[HSE06 hybrid DFT] Al2 Fe1 (space group #227), Sn on the Al site (14-fold site), 1 in 16: electronic density of states near the Fermi level (within about 0.4 eV) = 0.288 states/eV per atom, spin polarization near EF = 16.30 %, net spin magnetisation per cell = 14.14 μ_B, highest spin moment of any atom = 2.287 μ_B
[HSE06 hybrid DFT] In1 Mg1 Ni1 Rh1 (110) surface (space group #216), 8.8 Å film: work function φ = 4.29 eV
[r2SCAN+D3(BJ)] Hf1 S4 V1 (space group #164), Sb on the Hf site, 1 in 6: lattice parameter a = 3.491 angstrom, unit cell dimension c = 22.85 angstrom, mean distance between the dopant and its 6 nearest neighbours = 2.551 angstrom, volume change per atom = 1.331 %
[BEEF-vdW] MnPt2Al4 (space group R-3m), (0001) surface, 13.5 Å film: work function φ = 4.55 eV